Calculated properties

1. C12H14N4O6Cd (P-1, No. 2): rVV10 softest optical mode frequency at q = 0 (negative if unstable) 29.30 cm-1
2. Sn2Al4FeSc2 (I4/mmm, No. 139): HSEsol bulk modulus B 96 GPa
3. SnMgBr6 (R-3, No. 148): r2SCAN elastic stiffness c33 58.10 GPa, elastic stiffness c44 19.89 GPa, longitudinal sound speed in the polycrystalline material 3.259 km s⁻¹, S-wave velocity of the polycrystalline material 1.920 km s⁻¹, ΘD (elastic) 206.7 K
4. NiCo3 (P4/mmm, No. 123): PBEsol bulk modulus B 238 GPa
5. HoLiRb2F6 (Fm-3m, No. 225): HSE06 net magnetic moment μ 0.40 μ_B/atom
6. ReV2S6 (Cm, No. 8): rev-vdW-DF2 computed band gap 0.00 eV
7. C5H4N2O3Se2 (P-1, No. 2): HSE06+D3 computed band gap 3.16 eV
8. SiH8 (I-4m2, No. 119), at 2 GPa: rev-vdW-DF2 (remark: doubtful) effective mass of electrons 0.67 m_e
9. BiHg2SbO6 (R-3, No. 148): PBEsol formation energy from the elements -1.00 eV atom⁻¹
10. TiSc2O (P6_3/mmc, No. 194): MS2 mean density of states in a window of roughly ±0.2 eV centred on EF 0.777 states/eV per atom
11. Nb5B6 (Cmmm, No. 65), (001) biaxial strain, ε = -0.5%: r2SCAN unit-cell parameter a 3.138 Å, cell length b 22.68 Å, c-axis lattice parameter 3.315 Å, ρ_calc 7.453 g/cc, nearest-neighbor distance averaged over all atoms 2.092 Å, minimum distance from Nb to its nearest neighbors 2.368 Å
12. Ag2Mg2Sr3P4 (P-3m1, No. 164): r2SCAN effective mass of electrons 0.45 m_e
13. CoTaTe5 (Cmcm, No. 63): r²SCAN+rVV10 (remark: doubtful) mean density of states in a window of roughly ±0.4 eV centred on EF 0.480 states/eV per atom
14. HfSnS4 (C2/m): TM effective mass of electrons 0.49 m_e
15. Ti2V4Pd3 (Fmm2): r²SCAN+SOC mean density of states in a window of roughly ±0.2 eV centred on EF 1.269 states/eV per atom
16. ZnAu2MgBa (C2, No. 5): PET-OMat-S (machine-learned potential) S-wave velocity of the polycrystalline material 1.288 km s⁻¹, ΘD (elastic) 148.2 K
17. W4Ta2C3N3 (P3m1, No. 156): HSE06 computed band gap 0.00 eV
18. Cr3Ti2Hf2N7 (R3m, No. 160), at 3 GPa: PBEsol net magnetic moment μ 0.43 μ_B/atom
19. Ru3Ir3W2 (P-3m1, No. 164), in the Nb2Ir3Ru3 lattice: HSE12s+SOC computed band gap 0.00 eV
20. Fe3Pt5CoNi (Pm): WC mean density of states in a window of roughly ±0.2 eV centred on EF 0.851 states/eV per atom, spin polarization near EF -53.45 %, largest local magnetic moment (spin contribution) 2.984 μ_B
21. ordered Ga0.5Al0.5N (Cm, No. 8): LAK effective mass of electrons 0.27 m_e
22. HgCd3S2Se2 (R3m, No. 160), (11-20) biaxial strain, ε = -0.8%: PBEsol volume 26.5 Å³/atom
23. Co3WTa (Cc, No. 9): r2SCAN formation energy from the elements 0.08 eV atom⁻¹
24. Al6Ag6WMoTi2 (Fmmm, No. 69), [010] axis strained uniaxially by -2.4%: r2SCAN volume 16.1 Å³/atom